Computed values

When Sb impurity at the fcc-Cu Σ13(320)[001] STGB (substituted for the most compressed Cu atom, one solute atom per 0.69 nm² of grain boundary) is calculated with r2SCAN (remark: this method missed its lab check), the segregation energy from substitutional solution in bulk copper (negative when the solute is bound) is -0.18 eV.